[Stillinger-Weber (force field)] Hg3Zn2Se2Te3 [R3m], +2.4% strain along the [11-20] axis, no transverse cell relaxation: ΔE vs. the undeformed cell = 3.820 meV/atom, stress along the uniaxial loading direction (positive for tension) = 1.779 GPa
[GFN1-xTB (tight binding)] wurtzite Si0.5Ge0.5 [P63mc], under biaxial strain of +2% in the (0001) plane: ΔE vs. the undeformed cell = 8.983 meV/atom, direction-averaged in-plane stress σ_ip (positive for tension) = 2.992 GPa
[Stillinger-Weber (force field)] zinc blende ZnSe [F-43m], uniaxial [110] strain of -2.4%: ΔE vs. the undeformed cell = 2.935 meV/atom, stress along the uniaxial loading direction (positive for tension) = -1.749 GPa
[RPBE] SrCaAl4Si4 [P2/m], -3% biaxial strain in (001), no Poisson relaxation: ΔE vs. the undeformed cell = 21.92 meV/atom, direction-averaged in-plane stress σ_ip (positive for tension) = -5.619 GPa
[LDA] InAl2As2Sb [Imm2], uniaxial [010] strain of -0.8%: ΔE vs. the undeformed cell = 0.462 meV/atom, stress along the uniaxial loading direction (positive for tension) = -0.734 GPa
[PET-OMat-S (machine-learned potential)] Ti2Nb2CoRu3 [Fmmm], under biaxial strain of -0.75% in the (100) plane: ΔE vs. the undeformed cell = 1.375 meV/atom, direction-averaged in-plane stress σ_ip (positive for tension) = -1.955 GPa
[r²SCAN+rVV10] Sb2Te3 [R-3m], under biaxial strain of -3% in the (0001) plane: ΔE vs. the undeformed cell = 15.07 meV/atom, direction-averaged in-plane stress σ_ip (positive for tension) = -2.522 GPa
[CHGNet 0.3.0 (machine-learned potential)] HfTiV2O8 [C222], under biaxial strain of -1.5% in the (010) plane: ΔE vs. the undeformed cell = 4.040 meV/atom, direction-averaged in-plane stress σ_ip (positive for tension) = -3.486 GPa
[r2SCAN] Rb2InCuCl6 [Fm-3m], under biaxial strain of -2.4% in the (001) plane: ΔE vs. the undeformed cell = 4.658 meV/atom, direction-averaged in-plane stress σ_ip (positive for tension) = -1.362 GPa
[PBE+D3(BJ)] WMo3S6Se2 [Pmm2], shear strain of +2.4% between the [100] and [001] directions: ΔE vs. the undeformed cell = 2.781 meV/atom, τ = 2.069 GPa
[PBEsol] HfPtS2Te2, isolated sheet, in-plane uniaxial ε = +3%, ⊥ shortest lattice translation, other dimensions kept constant: ΔE vs. the undeformed cell = 3.506 meV/atom, σ_2D (uniaxial, tensile positive) = 1.087 N/m
[SevenNet-0 (machine-learned potential)] Ga6AsN5 [P31m], +1.6% biaxial strain in (0001), no Poisson relaxation: ΔE vs. the undeformed cell = 4.754 meV/atom, direction-averaged in-plane stress σ_ip (positive for tension) = 3.384 GPa
[PBEsol] tetragonal PbTiO3 [P4mm], +3.6% uniaxial strain along [001] (remark: doubtful: it relaxed to a cell whose proportions differ from the given one's by over 8%): ΔE vs. the undeformed cell = 0.511 meV/atom, stress along the uniaxial loading direction (positive for tension) = 0.378 GPa
[CHGNet 0.3.0 (machine-learned potential)] TiN [P63/mmc], +2% strain along the [11-20] axis, no transverse cell relaxation: ΔE vs. the undeformed cell = 3.540 meV/atom, stress along the uniaxial loading direction (positive for tension) = 5.687 GPa
[MACE-MPA-0 (machine-learned potential)] TaW [Cmmm], uniaxial [001] strain of -0.75%: ΔE vs. the undeformed cell = 0.744 meV/atom, stress along the uniaxial loading direction (positive for tension) = -1.871 GPa
[PET-MAD-S 1.6+D3(BJ) (machine-learned potential)] BiSbSTe2 [R3m], under biaxial strain of +2% in the (0001) plane: ΔE vs. the undeformed cell = 5.506 meV/atom, direction-averaged in-plane stress σ_ip (positive for tension) = 1.373 GPa
[PBE] PtPdF8 [C2], uniaxial [100] strain of -1%: ΔE vs. the undeformed cell = 0.188 meV/atom, stress along the uniaxial loading direction (positive for tension) = -0.251 GPa
[PBE] alpha-Si3N4, under biaxial strain of -1.5% in the (0001) plane (remark: doubtful): ΔE vs. the undeformed cell = 7.302 meV/atom
[PBEsol] MgGeN2 [P21/c], under biaxial strain of -1% in the (010) plane: ΔE vs. the undeformed cell = 1.654 meV/atom, direction-averaged in-plane stress σ_ip (positive for tension) = -1.824 GPa
[EAM (force field)] TaWMo2 [P2/m], under biaxial strain of -2% in the (001) plane: ΔE vs. the undeformed cell = 18.55 meV/atom, direction-averaged in-plane stress σ_ip (positive for tension) = -9.287 GPa
[PBEsol] B2 CoFe [Pm-3m], -3% biaxial strain in (001), no Poisson relaxation (remark: doubtful): ΔE vs. the undeformed cell = 31.34 meV/atom
[PBEsol] orthorhombic tridymite (SiO2) [C2221], +4.5% uniaxial strain along [010]: ΔE vs. the undeformed cell = 6.249 meV/atom, stress along the uniaxial loading direction (positive for tension) = 3.160 GPa
[GFN1-xTB (tight binding)] Ga2Al3NP4 [Cm], under biaxial strain of -0.5% in the (100) plane: ΔE vs. the undeformed cell = 0.449 meV/atom, direction-averaged in-plane stress σ_ip (positive for tension) = -0.736 GPa
[PBEsol] alpha-NaVO3 [C2/c], +1% biaxial strain in the (100) plane, other dimensions held: ΔE vs. the undeformed cell = 0.430 meV/atom, direction-averaged in-plane stress σ_ip (positive for tension) = 0.807 GPa
[PBE+D3(BJ)] ordered Ta0.75Nb0.25S2 [Pmm2], under biaxial strain of -0.5% in the (010) plane: ΔE vs. the undeformed cell = 0.976 meV/atom, direction-averaged in-plane stress σ_ip (positive for tension) = -1.389 GPa
[r2SCAN] BaSrTi2O6 [I4mm], under biaxial strain of +1.2% in the (001) plane: ΔE vs. the undeformed cell = 3.453 meV/atom, direction-averaged in-plane stress σ_ip (positive for tension) = 3.844 GPa
[PET-OMat-S (machine-learned potential)] LiF2H [R-3m], +2% biaxial strain in (0001), no Poisson relaxation: ΔE vs. the undeformed cell = 1.631 meV/atom, direction-averaged in-plane stress σ_ip (positive for tension) = 1.418 GPa
[LDA] RuCo2Si6 [P-3m1], under biaxial strain of +2% in the (11-20) plane (remark: doubtful): ΔE vs. the undeformed cell = 9.069 meV/atom
[PBE+D3] ordered Sn0.5Ge0.25Si0.25 [P-4m2], under biaxial strain of -1% in the (001) plane: ΔE vs. the undeformed cell = 1.594 meV/atom, direction-averaged in-plane stress σ_ip (positive for tension) = -0.920 GPa
[GFN1-xTB (tight binding)] SiC3 [P-4m2], under biaxial strain of +1.5% in the (001) plane: ΔE vs. the undeformed cell = 6.026 meV/atom, direction-averaged in-plane stress σ_ip (positive for tension) = 7.652 GPa
[MACE-MPA-0 (machine-learned potential)] PbSi5 [P3m1], uniaxial [0001] strain of +2.4%: ΔE vs. the undeformed cell = 3.964 meV/atom, stress along the uniaxial loading direction (positive for tension) = 2.210 GPa
[GFN1-xTB (tight binding)] Si3Ge2C3 [Cmm2], +1.5% biaxial strain in the (001) plane, other dimensions held: ΔE vs. the undeformed cell = 6.228 meV/atom, direction-averaged in-plane stress σ_ip (positive for tension) = 4.528 GPa